{"formula": "wolframite-type ScTaO4", "sg": "P2/c", "case": "Mn substituting for Ta, 1 in 8", "xc": "GGA-PBEsol", "ΔE_sub [eV]": 6.16}